DFT results

formula & case & method & remark & result \\
\hline
Ru (101̄0), bare & reaction Hf(NMe2)4 → Hf(NMe2)3* + NMe2* (Hf(NMe2)4 = tetrakis(dimethylamido)hafnium) at a full inhibitor layer of aniline (bound by aniline → C6H6N* + ½ H2; 3.3 per nm²), 0.92 nm² supercell & r2SCAN+rVV10 & r2SCAN+rVV10's magnetism here may be an artefact; the inhibitors move aside, over an unknown barrier & reacting Hf–N bond distance at the saddle point 2.97 Å; reacting Hf–Ru bond distance at the saddle point 4.19 Å; reacting N–Ru bond distance at the saddle point 2.07 Å \\
W (110), bare & reaction [C8H20NSi]* + HfCl4 → Cl* + [C8H20NSi]HfCl3* at a full inhibitor layer of (tert-butyl)(dimethylamino)dimethylsilane (bound by SiMe2(tBu)(NMe2) → SiC8H20N* + ½ H2; 2.0 per nm²), 1.48 nm² supercell & r2SCAN+rVV10 & an unconfirmed saddle & reacting Hf–N bond distance at the saddle point 2.18 Å; reacting Hf–Cl bond distance at the saddle point 3.67 Å; reacting Cl–W bond distance at the saddle point 2.48 Å \\
(2×1)-O/Mo(110) with 1/2 ML of O at 3-fold sites & reaction Hf(NMe2)4 → HfC6H18N3* + C2H6N* (Hf(NMe2)4 = tetrakis(dimethylamido)hafnium) at a full inhibitor layer of (dimethylamino)trimethylsilane (bound by SiMe3(NMe2) → SiC3H9* + C2H6N*; 1.1 per nm²), 1.82 nm² supercell & r2SCAN+rVV10 & the inhibitors move aside, over an unknown barrier & reacting Hf–N bond distance at the saddle point 2.86 Å; reacting N–Mo bond distance at the saddle point 2.14 Å; reacting Hf–O bond distance at the saddle point 2.44 Å \\